Computed values

crystal	case	functional	remark	result
freestanding HfO2 thin film with (111) orientation and 5 cation layers derived from the R3 bulk structure	indexed on a 5.1 × 5.1 × 5.1 Å cell, in-plane lattice relaxed, with areas as cut, bare, faces named by its polarization as cut	r²SCAN+rVV10	not checked against measurements; the film left that phase as it relaxed, and what it became depends on the search	average bond length d_avg of O coordinated to 2 metal atoms at the surface with positive polarization charge 2.01 angstrom; mean net Bader charge of O coordinated to 2 metal atoms at the positive polar face -1.29 e; average bond length d_avg of O coordinated to 3 metal atoms at the surface with positive polarization charge 2.15 angstrom; mean net Bader charge of O coordinated to 3 metal atoms at the positive polar face -1.34 e; average bond length d_avg of O coordinated to 4 metal atoms at the surface with positive polarization charge 2.16 angstrom; mean net Bader charge of O coordinated to 4 metal atoms at the positive polar face -1.34 e
freestanding Hf0.5Zr0.5O2 membrane with (001) faces and 4 cation layers, derived from the monoclinic P21/c polymorph	layered order with Hf and Zr each on every other plane, no surface passivation	r²SCAN+rVV10	not checked against measurements	average M–O_2c bond length at the higher-vacuum-level surface 2.03 angstrom; ⟨q_Bader⟩ of O bound to 2 cations at the higher-E_vac surface -1.28 e; average M–O_3c bond length at the higher-vacuum-level surface 2.06 angstrom; ⟨q_Bader⟩ of O bound to 3 cations at the higher-E_vac surface -1.29 e; average M–O_4c bond length at the higher-vacuum-level surface 2.25 angstrom; ⟨q_Bader⟩ of O bound to 4 cations at the higher-E_vac surface -1.36 e
slab model of the orthorhombic Pca21 ZrO2 (001) surface (free-standing, 6 cation layers)	polarization along c, per 27 Å² cell: 3 H2O on each side, 1 H⁺ removed from the positive side and added to the negative side	r²SCAN+rVV10	not checked against measurements	average bond length d_avg of O coordinated to 2 metal atoms at the surface with positive polarization charge 2.02 angstrom; mean net Bader charge of O coordinated to 2 metal atoms at the positive polar face -1.29 e; average M–(μ_2-OH) bond length at the P+ surface 2.19 angstrom; Bader charge averaged over OH species bonded to 2 cations at the surface with positive bound charge -0.69 e; mean Bader charge of H2O bound to no cations (at the polarization's positive face) 0.00 e